## C16H8Br6IS12 [P-1, No. 2]
r2SCAN+rVV10 results
2p-projected local density of states at the Fermi level per eV per carbon atom: 0.10
1s-projected local density of states at the Fermi level per eV per hydrogen atom: 0.001
3p-projected local density of states at the Fermi level per eV per sulfur atom: 0.25
5p-projected local density of states at the Fermi level per eV per iodine atom: 0.004
4p-projected local density of states at the Fermi level per eV per bromine atom: 0.020

## AgCu3Ni4O12 [Im-3]
r2SCAN+U results
4d-projected local density of states at the Fermi level per eV per silver atom: 1.88
3d-projected local density of states at the Fermi level per eV per copper atom: 0.12
3d-projected local density of states at the Fermi level per eV per nickel atom: 0.28
2p-projected local density of states at the Fermi level per eV per oxygen atom: 0.76